Computed values

Calculations on MgCdZn2O4 in Pm (+2% biaxial strain in the (010) plane) with DFT (PBEsol) (remark: doubtful) yield a long-wavelength refractive index (mean over directions) of 2.313.